Computed values

According to DFT-HSE06, the (001) ordered Hf0.5Ti0.5O2 surface in P2/c, No. 13 (7.7 Å slab) has a CBM depth below vacuum of 3.3 eV.

At the DFT-PBE level, the (010) ordered Zr0.5Ti0.5O2 surface in Pc, No. 7 (5.0 Å slab) shows a CBM depth below vacuum of 4.4 eV.

At the PBE+D3(BJ) level, the (010) Ga3P2As surface in Cm, No. 8 (5.8 Å slab) shows a CBM depth below vacuum of 4.9 eV.

According to HSE06@PBE, the (110) ordered Mg0.5Zn0.5O surface in P4/mmm, No. 123 (6.4 Å slab) has a CBM depth below vacuum of 2.9 eV.